First-principles data

RPBE-D3//r2SCAN+rVV10 gives the AlCl3 + clean bixbyite Y2O3(111) system (associative (non-dissociative) adsorption at 0.52 nm⁻²) (remark: not checked against measurements; counts from the monomer, though the vapour can be largely dimers; at best metastable, as a reacted form is lower in r2SCAN+rVV10) an E_ads (negative for stable adsorption) of -3.59 eV.

RPBE-D3//r2SCAN+rVV10 predicts that SiMe3(OH) adsorbed on α-quartz SiO2(0001) with 9.7 geminal silanols per nm² (associative (non-dissociative) adsorption at 0.70 nm⁻²) (remark: the same calculation in r2SCAN+rVV10 missed its lab check) has an E_ads (negative for stable adsorption) of -0.62 eV.

r2SCAN+rVV10 predicts that HNMe2 adsorbed on hydroxylated monoclinic HfO2(001), with 7.6 bridging OH per nm² (associative (non-dissociative) adsorption at 0.95 nm⁻²) (remark: not checked against measurements) has an E_ads (negative for stable adsorption) of -1.20 eV.

HSE06-D3//r2SCAN+rVV10 gives Si2H6 on Si(100)-(2×1) with each dimer atom capped by a single F (associative (non-dissociative) adsorption at 0.85 nm⁻²) (remark: not checked against measurements; at best metastable, as a reacted form is lower in r2SCAN+rVV10) an E_ads (negative for stable adsorption) of -0.45 eV.

RPBE//rev-vdW-DF2 gives HCN adsorbed on Ir(211) (remark: the same calculation in rev-vdW-DF2 missed its lab check) an adsorption energy (negative values indicate binding) of -1.42 eV and a formation energy referenced to gas-phase CH4, NH3 and H2 of 1.78 eV.

rev-vdW-DF2 predicts that benzaldehyde adsorbed on bare Ru(0001) (associative (non-dissociative) adsorption at 0.99 nm⁻²) (remark: the same calculation in r2SCAN+rVV10 missed its lab check) has an E_ads (negative for stable adsorption) of -3.41 eV.

ωB97M-V//r2SCAN+rVV10 gives BF3 adsorbed on the hydroxylated (0001) surface of α-Al2O3, with 15.3 bridging OH groups per nm² (associative (non-dissociative) adsorption at 0.73 nm⁻²) (remark: not checked against measurements) an E_ads (negative for stable adsorption) of -1.55 eV.

r2SCAN+rVV10//rev-vdW-DF2 predicts that SiF3N(CH3)2 adsorbed on Si-terminated hexagonal MoSi2(10-11) (remark: the same calculation in rev-vdW-DF2 missed its lab check) has an adsorption energy (negative values indicate binding) of -0.55 eV and a formation energy relative to CH4(g), NH3(g), SiH4(g), HF(g) and H2(g) of -3.20 eV.